Simulation summary

formula  system  theory  remark  vertical offset of F above the highest atoms of the clean substrate [Å]  nearest F–Si separation [Å]  nearest F–Mo separation [Å]  distance from F to its nearest F neighbor in the adlayer [Å]  atoms-in-molecules (AIM) charge of fluorine [e]
subsurface F_i at the Si-terminated hexagonal MoSi2(10-11) surface  weakest-bound of 7 F_ads per cell (9.8 nm⁻²) taken to its lowest-energy site with depth between 2.15 and 4.3 Å, the rest remaining F_ads  rev-vdW-DF2  metastable, as a structure with a displaced host atom lies lower  -3.11  1.86  2.11  5.03  -0.95